| Crystal | System | Method | Remark | Vibrational frequency in the harmonic approximation [cm^-1] |
|---|---|---|---|---|
| α-cristobalite SiO2(101) with 4.9 single silanols per nm² | band of the bend of OH bonded to Si (the highest in wavenumber of 3 such; one mode per cell) at the reacting site after the step Si-O-H* + HfCl4 → Si-O-HfCl3* + HCl (earlier: SiCl4 binds at O-H and loses Cl as HCl, then H2O replaces the grafted group's Cl with OH, releasing HCl (three times)), 1.6 nm² cell | r2SCAN+rVV10 | such values missed their lab check in r2SCAN+rVV10; the product may have lower forms | 1185 |